Simulation summary

Ag on Zn's site next to S on O's site in wurtzite ZnO [P63mc] (charge 0, spin 1/2, about C3v symmetry, nucleus: Ag with 3 O at 2.19 to 2.21 Å and 1 S at 2.32 Å, part of the defect and with the most spin) was studied in DD-PBE0 on HSE06 geometries (remark: transition-metal guests' couplings missed their lab check; the orbital term is left out, and may be large), where its ¹⁰⁷Ag isotropic hyperfine parameter A_iso equals 86.6 MHz and its b(¹⁰⁷Ag) (A∥ = a + 2b) equals -28.9 MHz.
Ag_Zr in monoclinic zirconia [P2_1/c] (charge 0, spin 1/2, about C1 symmetry, nucleus: Ag with 4 O at 1.94 to 2.01 Å, part of the defect, 3.02 Å from the atom with the most spin) was studied in PBEsol on HSE06 geometries (remark: transition-metal guests' couplings missed their lab check; a lower, rearranged state exists), where its ¹⁰⁷Ag isotropic hyperfine parameter A_iso equals -1.43 MHz and its b(¹⁰⁷Ag) (A∥ = a + 2b) equals -0.56 MHz.